DFT results

compound, symmetry, method, result
Ru12 Sc2 Si7, #174, r²SCAN, imaginary part of the interband dielectric function at 0.5 eV 112; imaginary part of the interband dielectric function at 0.75 eV 63; imaginary part of the interband dielectric function at 1 eV 45; imaginary part of the interband dielectric function at 1.25 eV 33; imaginary part of the interband dielectric function at 1.5 eV 26; imaginary part of the interband dielectric function at 2 eV 24
Au3 Ca2 Ga1, #8, r²SCAN, imaginary part of the interband dielectric function at 3 eV 7.6; imaginary part of the interband dielectric function at 5 eV 5.6
Ag1 Co2 Se4, #227, r²SCAN, imaginary part of the interband dielectric function at 3 eV 9.0; imaginary part of the interband dielectric function at 5 eV 3.5
Au4 Cu3 Mg1, #51, r²SCAN, imaginary part of the interband dielectric function at 3 eV 7.7; imaginary part of the interband dielectric function at 5 eV 4.4
La3 Rh8 Sn1, #160, r²SCAN, imaginary part of the interband dielectric function at 0.5 eV 82; imaginary part of the interband dielectric function at 0.75 eV 61; imaginary part of the interband dielectric function at 1 eV 55; imaginary part of the interband dielectric function at 1.25 eV 46; imaginary part of the interband dielectric function at 1.5 eV 46; imaginary part of the interband dielectric function at 2 eV 23
Al5 Ca1 Pd1 Rh1, #44, r²SCAN, imaginary part of the interband dielectric function at 0.5 eV 85; imaginary part of the interband dielectric function at 0.75 eV 48; imaginary part of the interband dielectric function at 1 eV 41; imaginary part of the interband dielectric function at 1.25 eV 32; imaginary part of the interband dielectric function at 1.5 eV 19; imaginary part of the interband dielectric function at 2 eV 15
Pd6Ag5Bi, Immm, r²SCAN, imaginary part of the interband dielectric function at 0.5 eV 83; imaginary part of the interband dielectric function at 0.75 eV 53; imaginary part of the interband dielectric function at 1 eV 32; imaginary part of the interband dielectric function at 1.25 eV 27; imaginary part of the interband dielectric function at 1.5 eV 22; imaginary part of the interband dielectric function at 2 eV 17
Ga2 In1 Mg6, #71, r²SCAN, imaginary part of the interband dielectric function at 3 eV 8.6; imaginary part of the interband dielectric function at 5 eV 1.8
Cu4 Rh1 Zn1, #12, r²SCAN, imaginary part of the interband dielectric function at 0.5 eV 34; imaginary part of the interband dielectric function at 0.75 eV 29; imaginary part of the interband dielectric function at 1 eV 33; imaginary part of the interband dielectric function at 1.25 eV 31; imaginary part of the interband dielectric function at 1.5 eV 29; imaginary part of the interband dielectric function at 2 eV 27
Co1 Cu1 La2 Zn1, #11, r²SCAN, imaginary part of the interband dielectric function at 3 eV 12; imaginary part of the interband dielectric function at 5 eV 5.2
La3 O1 Sn1, #65, r2SCAN+rVV10, imaginary part of the interband dielectric function at 3 eV 10; imaginary part of the interband dielectric function at 5 eV 6.5
Ag2 Al4 La1, #65, r²SCAN, imaginary part of the interband dielectric function at 3 eV 14; imaginary part of the interband dielectric function at 5 eV 4.8
Au1 Pt1 Sc2, #26, r²SCAN, imaginary part of the interband dielectric function at 3 eV 11; imaginary part of the interband dielectric function at 5 eV 8.7
CaRuPF, P4/nmm, r²SCAN, imaginary part of the interband dielectric function at 3 eV 8.8; imaginary part of the interband dielectric function at 5 eV 4.5
Si1 Te1 V1, #129, r2SCAN+rVV10, imaginary part of the interband dielectric function at 3 eV 13; imaginary part of the interband dielectric function at 5 eV 12
La2 Ni1 Pd1 Zn4, #38, r²SCAN, imaginary part of the interband dielectric function at 0.5 eV 52; imaginary part of the interband dielectric function at 0.75 eV 36; imaginary part of the interband dielectric function at 1 eV 28; imaginary part of the interband dielectric function at 1.25 eV 27; imaginary part of the interband dielectric function at 1.5 eV 23; imaginary part of the interband dielectric function at 2 eV 25
Ga2 Sn2 Y1, #63, r²SCAN, imaginary part of the interband dielectric function at 3 eV 15; imaginary part of the interband dielectric function at 5 eV 4.6
Ba1 Mg6 Y1, #187, r²SCAN, imaginary part of the interband dielectric function at 0.5 eV 104; imaginary part of the interband dielectric function at 0.75 eV 63; imaginary part of the interband dielectric function at 1 eV 37; imaginary part of the interband dielectric function at 1.25 eV 26; imaginary part of the interband dielectric function at 1.5 eV 25; imaginary part of the interband dielectric function at 2 eV 12
Ag2 Au6 Zn3, #12, r²SCAN, imaginary part of the interband dielectric function at 0.5 eV 69; imaginary part of the interband dielectric function at 0.75 eV 49; imaginary part of the interband dielectric function at 1 eV 39; imaginary part of the interband dielectric function at 1.25 eV 24; imaginary part of the interband dielectric function at 1.5 eV 13; imaginary part of the interband dielectric function at 2 eV 5.4
La3CuAg2, Cmmm, r²SCAN, imaginary part of the interband dielectric function at 0.5 eV 59; imaginary part of the interband dielectric function at 0.75 eV 32; imaginary part of the interband dielectric function at 1 eV 23; imaginary part of the interband dielectric function at 1.25 eV 19; imaginary part of the interband dielectric function at 1.5 eV 16; imaginary part of the interband dielectric function at 2 eV 12
Fe1 P6 Pd1, #12, r²SCAN, imaginary part of the interband dielectric function at 3 eV 19; imaginary part of the interband dielectric function at 5 eV 14
O1 Sc1 Ta1 Zr2, #123, r²SCAN, imaginary part of the interband dielectric function at 0.5 eV 50; imaginary part of the interband dielectric function at 0.75 eV 36; imaginary part of the interband dielectric function at 1 eV 34; imaginary part of the interband dielectric function at 1.25 eV 32; imaginary part of the interband dielectric function at 1.5 eV 29; imaginary part of the interband dielectric function at 2 eV 24
Au1 Fe4 Nb1, #216, r²SCAN, imaginary part of the interband dielectric function at 3 eV 16; imaginary part of the interband dielectric function at 5 eV 9.6
Ag3 Au1 Zn2, #12, r²SCAN, imaginary part of the interband dielectric function at 0.5 eV 97; imaginary part of the interband dielectric function at 0.75 eV 54; imaginary part of the interband dielectric function at 1 eV 28; imaginary part of the interband dielectric function at 1.25 eV 17; imaginary part of the interband dielectric function at 1.5 eV 11; imaginary part of the interband dielectric function at 2 eV 6.6
Cu1 Pd1 Pt1 Rh1, #99, r²SCAN, imaginary part of the interband dielectric function at 0.5 eV 103; imaginary part of the interband dielectric function at 0.75 eV 83; imaginary part of the interband dielectric function at 1 eV 66; imaginary part of the interband dielectric function at 1.25 eV 47; imaginary part of the interband dielectric function at 1.5 eV 35; imaginary part of the interband dielectric function at 2 eV 23
Mg3 Nb1 Pt12, #123, r²SCAN, imaginary part of the interband dielectric function at 3 eV 16; imaginary part of the interband dielectric function at 5 eV 5.8
Ir4 La1 Si4 Y1, #123, r²SCAN, imaginary part of the interband dielectric function at 0.5 eV 35; imaginary part of the interband dielectric function at 0.75 eV 26; imaginary part of the interband dielectric function at 1 eV 27; imaginary part of the interband dielectric function at 1.25 eV 24; imaginary part of the interband dielectric function at 1.5 eV 15; imaginary part of the interband dielectric function at 2 eV 14
Ca1 Co4 Ge4 Y1, #123, r²SCAN, imaginary part of the interband dielectric function at 0.5 eV 43; imaginary part of the interband dielectric function at 0.75 eV 29; imaginary part of the interband dielectric function at 1 eV 32; imaginary part of the interband dielectric function at 1.25 eV 27; imaginary part of the interband dielectric function at 1.5 eV 19; imaginary part of the interband dielectric function at 2 eV 12
Al1 Ta1, #11, r²SCAN, imaginary part of the interband dielectric function at 0.5 eV 37; imaginary part of the interband dielectric function at 0.75 eV 32; imaginary part of the interband dielectric function at 1 eV 26; imaginary part of the interband dielectric function at 1.25 eV 25; imaginary part of the interband dielectric function at 1.5 eV 28; imaginary part of the interband dielectric function at 2 eV 20
Ba1 Ge1 Pt1 Sn2, #107, r²SCAN, imaginary part of the interband dielectric function at 3 eV 15; imaginary part of the interband dielectric function at 5 eV 6.5
C3 W2 Zr2, #12, r²SCAN, imaginary part of the interband dielectric function at 3 eV 16; imaginary part of the interband dielectric function at 5 eV 10
Ca1 Cu2, #12, r²SCAN, imaginary part of the interband dielectric function at 3 eV 6.9; imaginary part of the interband dielectric function at 5 eV 3.7